crystal	symmetry	method	valence spin splitting [meV]	valence spin splitting coefficient α [eV Å]	conduction spin splitting [meV]	conduction spin splitting coefficient α [eV Å]
Tl2AgF7	Cmmm	r²SCAN+SOC	0.00	0.00	0.00	0.00